Calculations on hexagonal GaTa4GeC2 (P-6m2, No. 187) with r²SCAN yield a volume of 14.2 Å³ per atom.